Computed values

When the reaction Mo(CO)6 → Mo(CO)6* (between the inhibitors) at a full inhibitor layer of C6H6 (bound by C6H6 → C6H5* + ½ H2; 2.6 per nm²) on bare Mo(110) (1.54 nm² cell) is calculated with r²SCAN+rVV10 (remark: not checked against measurements; the inhibitors move aside, over an unknown barrier), the reaction energy (from the separated reactants to the adsorbed products) is -2.63 eV.
We ran r2SCAN on B trapped at a vacancy of Os in OsAl (space group Pm-3m) (B next to 7 Os and 1 Al, one Al atom moved from its own site to a site of Os) and found that its vibrational energy ħω of B in the fixed host (lowest of three modes) is 26 meV, its vibrational energy ħω of B in the fixed host (middle of three modes) is 26 meV and its vibrational energy ħω of B in the fixed host (highest of three modes) is 50 meV.
We ran r²SCAN+rVV10//rev-vdW-DF2 on EtCpH adsorbed on Si-terminated NiSi2(111) (EtCpH: 1-ethylcyclopentadiene) (remark: the same calculation in rev-vdW-DF2 missed its lab check) and found that its adsorption energy (negative if bound) is -1.63 eV and its formation energy (against CH4(g) and H2(g)) is 6.40 eV.
When an O atom (bonded to 3 Ga at 1.86 to 1.88 Å) in amorphous InGaZnO4 (a-InGaZnO4) (defect-free, quenched sample 5) is calculated with LAK on r²SCAN geometries (remark: such values missed their lab check; a learned potential made the glass), the quadrupole coupling C_Q of ¹⁷O is 5.31 MHz.
When tin-doped SiGe (F-43m) with a dopant concentration of 7.3×10²⁰ atoms/cm³ (3.12% of the silicon replaced) (ordered alloy, periodic array of neutral dopants, at the undoped r2SCAN lattice, no spin-orbit coupling) is calculated with HSE06 on r²SCAN geometries (remark: this method missed its lab check), the theoretical change in the band gap on doping (between the host-like band edges) is -0.036 eV.
When the reaction H* + H* → H2(g) (recombinative desorption) at neighbouring atoms of two dimers in one row (Si-H and Si-H) on otherwise clean Si(001)-2×1, strained by +3.0% in its plane (2.51 nm² cell) is calculated with rev-vdW-DF2//r²SCAN+rVV10 (remark: not checked against measurements; a bare dimer is flat rather than buckled in some state; on this stretched face a flat dimer may be lower), the reaction energy (to the separated products) is 1.69 eV, the reaction energy (to the adsorbed products, before desorption) is 1.79 eV and the desorption energy of the gaseous product is -0.10 eV.
When adsorbed RuO4 on an unsupported MoS2 monolayer (coverage 0.72 per nm², intact) is calculated with r²SCAN+rVV10, the shortest nonbonded distance from adsorbate Ru to surface S is 3.77 Å and the largest change in Ru-O bond length on adsorption is 0.004 Å.
We ran r2SCAN on an In atom (bonded to 6 O; 2.81 Å from the defect) at interstitial H (charge -1; as a hydroxyl; nearest metals Zn at 2.3 Å, Zn at 2.5 Å, Zn at 2.7 Å, In at 2.7 Å and In at 2.8 Å) in amorphous InGaZnO_x (In/Ga/Zn molar ratio 4/2/3) (remark: such values missed their lab check, which had only other elements; a learned potential made the glass; it may ionize in a larger cell; metals trap two of the electrons, and in HSE06 such forms are almost never as stable as charge +1) and found that its quadrupole coupling C_Q of ¹¹⁵In is 188 MHz and its field-gradient asymmetry η is 0.53.
We ran rev-vdW-DF2 on atomic F adsorbed on bare TiN(111), ending in Ti (coverage 1.08 per nm²) and found that its shortest bond from adsorbate F to surface Ti is 2.14 Å.
When an unsupported (10-10) nanosheet of 6 cation layers taken from the wurtzite polymorph of ZnO (P6_3mc) (in-plane lattice relaxed, with areas as cut, bare) is calculated with one-shot HSE06 on r²SCAN+rVV10 orbitals and geometries (remark: not checked against measurements; the k-mesh can miss a band edge), the ionisation energy (mean of both faces) is 7.03 eV, the electron affinity (mean of both faces) is 4.53 eV and the theoretical band gap (counting any surface states) is 2.50 eV.
We ran HSE06-D3(BJ)//r²SCAN+rVV10 on the reaction MoCl5 → MoCl4* + Cl* at a full inhibitor layer of aniline (bound by aniline + OH* → C6H6N* + H2O; 4.2 per nm²) on amorphous HfO2 with 6.7 OH per nm² (1.19 nm² cell) (remark: not checked against measurements; a surface atom is drawn up, over an unknown barrier; one patch of a glass that a learned potential made) and found that its reaction energy (from the separated reactants to the adsorbed products) is -0.38 eV.
When HfCl4 adsorbed on a full inhibitor layer of (dimethylamino)trimethylsilane (bound by SiMe3(NMe2) + H* → SiC3H9* + C2H7N; 2.7 per nm²) on a-Al2O3 (7.2 OH/nm²) (1.11 nm² cell) is calculated with transition-state theory on HSE06-D3(BJ)//r²SCAN+rVV10 (remark: not checked against measurements; one patch of a glass that a learned potential made; the slab has a lower form; with estimated vibrations), the Arrhenius activation energy of molecular desorption (250 °C) is 0.93 eV, the log10 of the rate constant of molecular desorption in s⁻¹ (150 °C) is 7.5, the log10 of the rate constant of molecular desorption in s⁻¹ (250 °C) is 9.7 and the log10 of the rate constant of molecular desorption in s⁻¹ (350 °C) is 11.1.
We ran r2SCAN on gallium oxide (space group C2/m, monoclinic) (β-gallia-type structure, axes b < c < a, β = 104°, in tension along [101], other stresses relaxed) and found that its lowest phonon frequency (over a small supercell's wavevectors without the translations, negative if imaginary, at 10.9% tensile strain) is 2.24 THz.
We ran r2SCAN on interstitial B at the NiAl(110)/O-terminated α-quartz SiO2(0001) interface (one solute atom per 1.74 nm², matched at 15:8 surface cells, rotated by 30°, SiO2 strained by 2.9% and 0.8%) (remark: not checked against measurements; an idealized interface, with no sites tried inside the SiO2; the partner has distorted) and found that its segregation energy from an interstitial site in bulk NiAl (negative if bound) (most stable site) is -3.26 eV.
When an O atom (in OS; bonded to S, and to Ru of the surface) of reacted SOCl2 (split into OS (on Ru) and 2 × Cl (on Ru)) on (0001) face of ruthenium with 25% of its hcp hollows filled by oxygen in a 2×2 superstructure (coverage 0.99 per nm²) is calculated with RPBE ΔSCF on r²SCAN+rVV10 geometries (remark: not checked against measurements; other products may be lower), the core-level O 1s binding-energy shift (relative to O bonded to S in gaseous SOCl2, after adding the adsorbate-free surface's work function) is -4.02 eV.
We ran PBEsol on wurtzite AlN (stress-free) and found that its lattice constant a is 3.113 Å and its lattice constant c is 4.983 Å.